| formula | symmetry | method | remark | electron band mass [m_e] |
|---|---|---|---|---|
| Zn7Se5Te2 | R3m | r²SCAN | - | 0.12 |
| In2GaAlSb3As | P1 | HISS | doubtful | 0.15 |
| Ga5P3Sb2 | I-4m2 | PBEsol | doubtful: the gap is so narrow that the bands may be inverted | 0.05 |
| CsIrSe2 | R3m | r²SCAN | - | 0.41 |
| Sc2InAlN4 | Cmmm | r²SCAN | doubtful | 0.34 |
| FrInSe2 | R-3m | HISS | - | 0.15 |
| TaAsO5 | P4/n | LDA | - | 0.65 |
| Si3Ge2Sn | Imm2 | revTPSS | doubtful: the gap is so narrow that the bands may be inverted | 0.26 |
| CaS2 | Immm | N12 | - | 0.35 |
| Ba5S4Se | C2/m | mTASK | doubtful | 0.47 |
| ZnGeTe2 | P3m1 | rev-vdW-DF2 | doubtful | 0.21 |
| BaMgO2 | P4/nmm | MS2 | - | 0.51 |
| RbZnSb | P63/mmc | r²SCAN | - | 0.07 |
| Cs3RbTeHI | I4mm | r²SCAN | - | 0.39 |
| ZnGe2O5 | C2/c | r²SCAN | - | 0.28 |
| InGa4AlN6 | P3m1 | LDA | - | 0.18 |